Simulation summary

- ZnLiKCl4 (space group P21/m): r²SCAN+rVV10 shifted to the HSE06 gap optical absorption edge at 1 μm⁻¹ (direct transitions only) 6.03 eV, calculated optical absorption onset relative to E_g 0.08 eV, optical absorption edge at 10 μm⁻¹ (direct transitions only) 6.72 eV, linear absorption coefficient (direct transitions, 589 nm) 0.00 per μm, ideal solar cell efficiency for a 0.5 μm thick absorber with direct absorption only 0.0 %
- WLa2Te6O18 (space group P3c1): r²SCAN+rVV10 shifted to the HSE06 gap optical absorption edge at 1 μm⁻¹ (direct transitions only) 4.03 eV, calculated optical absorption onset relative to E_g 0.28 eV, optical absorption edge at 10 μm⁻¹ (direct transitions only) 4.48 eV, linear absorption coefficient (direct transitions, 589 nm) 0.00 per μm, ideal solar cell efficiency for a 0.5 μm thick absorber with direct absorption only 0.1 %
- V3BiO9 (space group C2221): r²SCAN shifted to the HSE06 gap optical absorption edge at 1 μm⁻¹ (direct transitions only) 4.09 eV, calculated optical absorption onset relative to E_g 0.09 eV, optical absorption edge at 10 μm⁻¹ (direct transitions only) 4.41 eV, linear absorption coefficient (direct transitions, 589 nm) 0.00 per μm, ideal solar cell efficiency for a 0.5 μm thick absorber with direct absorption only 0.0 %
- Mo2TbKO8 (space group Pbcn): r²SCAN shifted to the HSE06 gap (remark: 4f levels left out) optical absorption edge at 1 μm⁻¹ (direct transitions only) 5.25 eV, calculated optical absorption onset relative to E_g 0.24 eV, optical absorption edge at 10 μm⁻¹ (direct transitions only) 5.48 eV, linear absorption coefficient (direct transitions, 589 nm) 0.00 per μm, ideal solar cell efficiency for a 0.5 μm thick absorber with direct absorption only 0.0 %
- Mg2BN2Cl (space group Pbca): r²SCAN shifted to the HSE06 gap optical absorption edge at 1 μm⁻¹ (direct transitions only) 6.11 eV, calculated optical absorption onset relative to E_g 1.06 eV, optical absorption edge at 10 μm⁻¹ (direct transitions only) 6.70 eV, linear absorption coefficient (direct transitions, 589 nm) 0.00 per μm, ideal solar cell efficiency for a 0.5 μm thick absorber with direct absorption only 0.0 %
- NpScPmO6 (space group P-31c): r²SCAN shifted to the HSE06 gap (remark: 4f levels left out) optical absorption edge at 1 μm⁻¹ (direct transitions only) 3.97 eV, calculated optical absorption onset relative to E_g 0.08 eV, optical absorption edge at 10 μm⁻¹ (direct transitions only) 4.90 eV, linear absorption coefficient (direct transitions, 589 nm) 0.00 per μm, ideal solar cell efficiency for a 0.5 μm thick absorber with direct absorption only 0.0 %
- VPbKO5 (space group C2/c): r²SCAN shifted to the HSE06 gap optical absorption edge at 1 μm⁻¹ (direct transitions only) 2.90 eV, calculated optical absorption onset relative to E_g 0.23 eV, optical absorption edge at 10 μm⁻¹ (direct transitions only) 3.77 eV, linear absorption coefficient (direct transitions, 589 nm) 0.00 per μm, ideal solar cell efficiency for a 0.5 μm thick absorber with direct absorption only 5.0 %
- chkalovite BeNa2Si2O6: r²SCAN shifted to the HSE06 gap optical absorption edge at 1 μm⁻¹ (direct transitions only) 7.28 eV, calculated optical absorption onset relative to E_g 0.56 eV, optical absorption edge at 10 μm⁻¹ (direct transitions only) 8.28 eV, linear absorption coefficient (direct transitions, 589 nm) 0.00 per μm, ideal solar cell efficiency for a 0.5 μm thick absorber with direct absorption only 0.0 %